Formula	Space group	System	Functional	Remark	Result
intermetallic Sr₂ZnGa₄Al₃	P4̄m2, tetragonal	neutral gallium-site vacancy (V_Ga) (site 3 of 3), pure-element reservoirs, 30-atom supercell	PET-OMat-S (machine-learned potential)	-	formation energy 1.59 eV
LaYBi2	R-3m	(11-20) surface, 9.1 Å film	PBEsol	-	work function 3.68 eV
tantalum sulfide Ta₅S₈	-	2D form	r2SCAN	-	work function 5.92 eV
intermetallic Mg₃Y₄Ir	P4/mmm, tetragonal	substitutional calcium impurity at the yttrium site (Ca_Y) (14-fold site), 1 of 16 replaced	r2SCAN	-	density of states within about 0.4 eV of the Fermi level 0.738 states/eV per atom
intermetallic GdPt₂In (101̄0)	P6₃/mmc, hexagonal	t_film = 11.8 Å	PBEsol	-	net magnetic moment 1.77 μB/atom
intermetallic WMo₂Cr	P4/mmm, tetragonal	-	HSE06	-	theoretical band gap 0.00 eV
barium cobalt rhodium germanide BaCoRhGe₂	I4̄m2, tetragonal	(100) face, t_film = 6.1 Å	r2SCAN	-	theoretical band gap 0.00 eV
intermetallic AgCuNiSn	Ama2, orthorhombic	-	r2SCAN	-	formation energy 0.06 eV/atom
intermetallic Ru₃Pt₄NiAl₄	Cm, monoclinic	neutral platinum on the aluminum site (Pt_Al) (next to 4 Pt and 3 Ru), 36 atoms/cell	r²SCAN+SOC	-	density of states within about 0.4 eV of the Fermi level 0.673 states/eV per atom
Al₂Fe₂PtRhTi₂	P4̄m2, tetragonal	-	r2SCAN	-	density of states within about 0.4 eV of the Fermi level 0.358 states/eV per atom; spin polarisation near the Fermi level 63.80 %; largest spin moment on one atom 1.248 μB
Ge2Si9C	Cm	neutral Si-on-Ge antisite (site 1 of 2), 48-atom cell, from the pure elements	r2SCAN	-	formation energy -0.15 eV
Mg6AuZn	I4/mmm	(100) surface, 6.8 Å film	HSE06	-	work function 3.87 eV
Ge₂PbSe₃	Cmcm, orthorhombic	-	r²SCAN+rVV10	-	volume 24.6 Å³/atom
titanium niobium molybdenum carbide Ti₄NbMo₃C₄	R3m, rhombohedral	neutral carbon-site vacancy (V_C) (next to 2 Mo, 1 Nb and 3 Ti), 24 atoms/cell	r2SCAN	-	density of states within about 0.4 eV of the Fermi level 0.716 states/eV per atom
delafossite CoO₂Pd	R3̄m, rhombohedral	substitutional sodium impurity at the palladium site (Na_Pd), 1 of 7 replaced	HSE06	-	density of states within about 0.4 eV of the Fermi level 0.044 states/eV per atom
strontium chromium oxide Sr₄Cr₃O₁₀	I4/mmm, tetragonal	substitutional nitrogen impurity at the oxygen site (N_O) (site 2 of 4), x_N = 5%	r2SCAN	not the ground state	lattice constant a 3.817 Å; lattice constant c 27.85 Å; mean distance from the doped site to its 2 nearest neighbours 1.828 Å; change in volume per atom 0.764 %
Cd₃Hg₂S₄Te (100)	Imm2, orthorhombic	t_film = 8.5 Å	HISS	-	ionization energy 6.08 eV
intermetallic Ti₂Pt₂CoCu₃	Pm, monoclinic	-	HSE12s	-	theoretical band gap 0.00 eV
zirconium platinum silicide ZrPtSi	P6₃mc, hexagonal	substitutional iron impurity at the platinum site (Fe_Pt), 1 of 12 replaced	r2SCAN	-	substitution energy 1.71 eV
Y6ZnTe3S2	C2/m	Se substituting for S, 1 in 6	r²SCAN+SOC	doubtful: it includes the strain energy of another functional's geometry	substitution energy 0.41 eV
intermetallic Ta₂WMo₂ (010)	Fmm2, orthorhombic	t_film = 9.1 Å	r²SCAN+SOC	-	density of states within about 0.2 eV of the Fermi level 0.697 states/eV per atom
TaO2	P21/c	(001) surface, 5.1 Å film	r2SCAN	-	mean distance to the nearest neighbour 1.913 Å; distance between the film's outermost nuclei 4.439 Å; shortest distance between two atoms 1.858 Å
MoSi2-type Au2Al	I4/mmm	(100) surface, 10.0 Å film	HISS	doubtful: it includes the strain energy of another functional's geometry	surface energy 1.34 J/m2
Cd₄Se₂Te₃Zn (112̄0)	R3m, rhombohedral	t_film = 4.4 Å	optPBE-vdW	-	electron affinity 3.81 eV